Calculated properties

DFT-r2SCAN gives orthorhombic Al$_{2}$In$_{2}$BiAs$_{2}$Sb in Pmm2 (uniaxial [010] strain of -3%) a cell volume per atom of 29.0 Å³ per atom.
PET-MAD-S 1.6 (machine-learned potential) gives tetragonal Nb$_{2}$Mo$_{3}$ in I4/mmm (remark: without LO-TO splitting) a highest optical phonon frequency at Γ of 230 cm^-1.